Computed values

According to DFT (r2SCAN), Bi2SbS3 [P-3m1] (at 1 GPa) (remark: doubtful) has a density of states at the Fermi level of 0.483 states/eV per atom.

At the DFT (LDA) level, TlInNP [R3m, no. 160] (P = 1.5 GPa) shows a density of states at the Fermi level of 0.185 states/eV per atom.

According to rVV10, ScGe2InTe5 [P3m1, no. 156] ((0001) in-plane biaxial strain of -0.5%) has a density of states at the Fermi level of 0.173 states/eV per atom, an energy relative to the unstrained cell of 0.372 meV/atom and a mean in-plane stress, positive in tension of -0.369 GPa.

According to WC, Rb2VPAs [Immm, no. 71] has a density of states at the Fermi level of 0.418 states/eV per atom, a spin polarisation near the Fermi level of 25.69 % and a largest spin moment on one atom of 1.640 μB.

At the DFT (LDA) level, Cr3Si-type Mo3Si (remark: doubtful) shows a density of states at the Fermi level of 0.492 states/eV per atom.

At the DFT (r2SCAN) level, NiS [Fm-3m] (-1% biaxial strain in the (001) plane) shows a density of states at the Fermi level of 0.601 states/eV per atom, a mean Fermi velocity of 7.296 10⁵ m/s, an energy relative to the unstrained cell of 2.974 meV/atom and a mean in-plane stress, positive in tension of -3.384 GPa.

According to DFT-PBE, Y6AlC2Pb [P4/mmm] (-3% biaxial strain in the (001) plane) has a density of states at the Fermi level of 0.299 states/eV per atom.

According to DFT (r2SCAN), AsNbSe4 [Cmmm] has a density of states at the Fermi level of 0.261 states/eV per atom.

According to DFT-PBE, Ba2TiMnO6 [P4/mmm, no. 123] (with the lattice vectors of Ba2ZrMnO6) has a density of states at the Fermi level of 0.189 states/eV per atom and a largest spin moment on one atom of 2.571 μB.

At the DFT-PBE level, Si2GeC [P63mc] (+4.5% biaxial strain in the (0001) plane, other dimensions held) shows a density of states at the Fermi level of 0.170 states/eV per atom, an energy relative to the unstrained cell of 39.08 meV/atom and a mean in-plane stress, positive in tension of 8.574 GPa.

At the DFT (r2SCAN) level, NaCl-type MoN (with the lattice vectors of TiN) shows a density of states at the Fermi level of 0.778 states/eV per atom and a mean Fermi velocity of 6.506 10⁵ m/s.

At the DFT-PBEsol level, Mo4HgPb [C2/m, no. 12] shows a density of states at the Fermi level of 0.685 states/eV per atom.

At the DFT-PBEsol level, SrEuTi2O6 [Fm-3m] (at 6 GPa) shows a density of states at the Fermi level of 0.413 states/eV per atom, a spin polarisation near the Fermi level of 64.39 % and a largest spin moment on one atom of 6.462 μB.

At the rev-vdW-DF2 level, WSbI [P-6m2, no. 187] shows a density of states at the Fermi level of 0.899 states/eV per atom.

At the DFT (r2SCAN) level, B2NSb [P3m1, no. 156] (with the lattice vectors of B2NAs) shows a density of states at the Fermi level of 0.220 states/eV per atom.

At the r²SCAN+D3(BJ) level, In2AlTe2S2 [P3m1] (at 4.5 GPa) shows a density of states at the Fermi level of 0.463 states/eV per atom.

At the DFT-PBEsol level, Ti4In2NO [P-3m1] shows a density of states at the Fermi level of 0.712 states/eV per atom.

According to AM05, RhCu [P-6m2, no. 187] has a density of states at the Fermi level of 1.623 states/eV per atom, a mean Fermi velocity of 2.416 10⁵ m/s and a largest spin moment on one atom of 0.166 μB.

At the DFT (r2SCAN) level, GeSe [P63/mmc, no. 194] shows a density of states at the Fermi level of 0.123 states/eV per atom.

At the revPBE level, bcc Pt shows a density of states at the Fermi level of 0.990 states/eV per atom and a mean Fermi velocity of 6.827 10⁵ m/s.

In experiments on Cu (Fm-3m), the shear modulus is 46 GPa (fcc), the Young's modulus is 117 GPa (bulk material), the C11 is 170.2 GPa (single crystal) and the C12 is 123 GPa (fcc, single crystal, 298 K). According to DFT-PBE, Cu has a density of states at the Fermi level of 0.307 states/eV per atom, a mean Fermi velocity of 10.91 10⁵ m/s, a shear modulus (Hill average) of 50.21 GPa, a Young's modulus (Hill average) of 134.3 GPa, an elastic constant C11 of 172.8 GPa and an elastic constant C12 of 120.6 GPa.

At the DFT (r2SCAN) level, SrCaNb2O6 [P4/mmm, no. 123] shows a density of states at the Fermi level of 0.256 states/eV per atom.

According to rVV10, RuBN2 [P-6m2, no. 187] (with the lattice vectors of FeBN2) has a density of states at the Fermi level of 0.190 states/eV per atom and a mean Fermi velocity of 7.155 10⁵ m/s.

According to BLYP, CoPtGeSi [Pm, no. 6] has a density of states at the Fermi level of 0.204 states/eV per atom.